Calculated properties

A W-for-Ti substitution in C15 TiCr₂ (1 in 8) was studied in rev-vdW-DF2, where its N(E) within ~0.4 eV of EF equals 0.709 states/eV per atom.